MnRh₂Ir (P4/mmm, tetragonal) by r2SCAN → imaginary part of the dielectric constant due to interband transitions at 3 eV 21, imaginary part of the dielectric constant due to interband transitions at 5 eV 5.3
Y₂IrP (Amm2, orthorhombic) by r2SCAN → density of states at the Fermi level 0.34 per eV per atom
Cu₂MnSiS₄ (I4̄2m, tetragonal) by r2SCAN → effective mass of electrons 5.30 m_e
IrSiTe (P2₁/c, monoclinic) by r2SCAN shifted to the HSE06 gap → calculated absorption edge offset above Eg 0.22 eV, direct-transition absorption onset at α = 10 × 10⁴ cm⁻¹ 1.91 eV, 589 nm absorption coefficient due to k-conserving transitions 19 per μm, photovoltaic efficiency limit of a 0.5 μm film from direct optical transitions 23.4 %
Rb₃ErBi₂S₆ (C2/m, monoclinic) by r2SCAN+rVV10 → number of electrons in occupied 4p states per Rb atom 6.0, Rb 4p-band center vs. VBM (occupied states) -10.47 eV, number of electrons in occupied 5d states per Er atom 1.8, number of electrons in occupied 6s states per Bi atom 2.0, Bi 6s-band center vs. VBM (occupied states) -9.50 eV, number of electrons in occupied 6p states per Bi atom 2.1
Ba₃AgAu₂ (Cmmm, orthorhombic) by r2SCAN → average net Bader charge per Ba atom 1.20 e, average net Bader charge per Ag atom -1.01 e, average net Bader charge per Au atom -1.29 e
NbNi₄Zn (F4̄3m, cubic) by r2SCAN → CIE L* 80, CIELAB a* -2, CIE 1976 b* coordinate -4, metric chroma C*ab 4
cuspidine-type Nd₄Ga₂O₉ by r2SCAN shifted to the HSE06 gap → refractive index in the long-wavelength limit 1.87, ε∞ 3.52, refractive index at 589 nm 1.91, zero-frequency electronic birefringence Δn(0) 0.017, birefringence at a wavelength of 589 nm 0.018, constringence 41
GdI₂Cl (C2/m, monoclinic) by r2SCAN+rVV10 → site-averaged Gd spin moment (incl. induced contributions) 7 μ_B
LaNiGa₂ (Cmmm, orthorhombic) by r2SCAN → density of states at the Fermi level 0.64 per eV per atom
C₁₂H₂₅NO₅ (P1, triclinic) by r2SCAN+rVV10 → electron effective mass at 3° from the b axis 4.2 m_e, conduction-band effective mass 2° off the bc-plane normal 11 m_e
ScAsO4·H2O (P-1) by r2SCAN → number of electrons in occupied 4p states per As atom 1.1, As 4p-band center vs. VBM (occupied states) -4.37 eV, number of electrons in occupied 2p states per O atom 5.0, O 2p-band center vs. VBM (occupied states) -2.25 eV
MAX-phase V₂GeC by r2SCAN → CIE L* 76, CIELAB a* 5, CIE 1976 b* coordinate 6, metric chroma C*ab 8
Tm₈CoIn₃ (P6₃mc, hexagonal) by r2SCAN → number of electrons in occupied 5p states per In atom 2.6, centre of gravity of the occupied In 5p states with respect to the Fermi energy -1.89 eV
TiNiZn5 (P4/mmm) by r2SCAN → bulk modulus 111 GPa
Sr₂Pd₂Bi (Immm, orthorhombic) by r2SCAN+rVV10 → shear modulus 21.5 GPa, tensile modulus 57.7 GPa, Poisson ratio 0.34, ρ 7.71 g/cm³, bulk modulus 58.6 GPa, elastic anisotropy (universal index) 1.6